compound & space group & theory & volume [Å³ per atom] \\
\hline
Ta3Nb2C5 & Immm & MACE-MPA-0 (machine-learned potential) & 11.3 \\